Calculated properties

At the rev-vdW-DF2//r2SCAN+rVV10 level, (1-ethyl-1,4-cyclohexadiene)(ethylbenzene)ruthenium adsorbed on a full inhibitor layer of butylphosphonic acid (bound by BuPO3H2 → PC4H10O3* + ½ H2; 5.6 per nm²), less one molecule per cell, on clean TiN (100) facet (1.78 nm² cell) (remark: not checked against measurements; its electronic state is in doubt) shows an adsorption energy of the intact molecule, negative when bound of -0.52 eV.
According to r2SCAN+rVV10, Hf-alloyed SrTiO3 perovskite with 3 Hf on the Ti sublattice per 8 formula units (one quasi-random cell, stress-free, space group P1) (remark: not checked against measurements) has a fractional contribution of oxygen to the valence band edge of 0.97, a normalised weight w_Ti at the conduction band edge of 0.90 and a normalised weight w_O at the conduction band edge of 0.07.
At the HSE06 ΔSCF on r2SCAN+rVV10 geometries level, a surface Ga atom (bonded to 3 O, and to O of the adsorbate; 1.1 Å below the adsorbate-free surface's top heavy atom) beside the adsorbed product of the step O-GaMe2* + H2O → O-GaMe(OH)* + CH4 (earlier: GaMe3 binds at O-H and loses Me as CH4) on amorphous InGaZnO4 with 6.9 OH per nm² (coverage 0.86 per nm²) (remark: its lab check passed, but had no case like this; one small patch, and a learned potential made the glass; the surface is metastable, as it has a lower form; the product may have lower forms) shows a Ga 2p3/2 CLS relative to the substrate component of 0.84 eV.
At the B2GP-PLYP-D3(BJ)//ωB97X-D3(BJ) level, gaseous TaEt (name: ethyltantalum) (remark: not checked against measurements) shows an ionisation energy (vertical) of 6.76 eV, an AIE (cation rearranges) of 6.60 eV, a vertical electron affinity EA_v of 0.31 eV, an adiabatic EA of 0.41 eV and a vertical electron detachment energy of the anion of 0.47 eV.
At the r2SCAN meta-GGA level, the vacancy–C complex (VB–CB) in zinc-blende BN (charge -2, atom: N with 1 C at 1.39 Å and 2 B at 1.51 Å, 1.4 Å from the defect) shows a ground-state q_Bader(N) of -1.74 e and a defect-induced change in the Bader charge on nitrogen of 0.45 e.
At the r2SCAN + transition-state theory with r2SCAN vibrations level, the aluminum adatom on a (110)-oriented, Al/Ni-terminated surface of CsCl-structure NiAl (ideal cut) (remark: this method missed its lab check on pure metals' adatoms) shows a log10 of the defect diffusivity perpendicular to [001] in cm²/s at 300 °C of -7.6, a log₁₀ δD (surface mass transport, cm³/s, 100 °C, across [001], stoichiometric) of -34.4, a log₁₀ δD (surface mass transport, cm³/s, 300 °C, across [001], stoichiometric) of -25.7 and a log₁₀ δD (surface mass transport, cm³/s, 400 °C, across [001], stoichiometric) of -23.3.
According to HSE06 hybrid DFT, the vacancy–Ge complex (VN–GeSi) in β-Si3N4 (on the N site with 3 Si neighbours at a mean 1.73 Å, net spin 0 μB at charge +3 and 1 μB at charge +2) (remark: one charge is never the lowest (negative U); such values missed their lab check) has an E(q = +3, Req of q = +2) − E(q = +3, Req of q = +3) of 1.58 eV and an E(q = +2, Req of q = +3) − E(q = +2, Req of q = +2) of 2.30 eV.
According to DFT (PBEsol), Al (Fm-3m) (in tension along [100], other stresses relaxed) has a tensile stress (true) at 1% extension of 0.74 GPa, a tensile stress (true) at 2.5% extension of 1.84 GPa, a tensile stress (true) at 5% extension of 3.54 GPa, a tensile stress (true) at 7.5% extension of 5.10 GPa, a tensile stress (true) at 10% extension of 6.54 GPa and a tensile stress (true) at 12.5% extension of 7.81 GPa.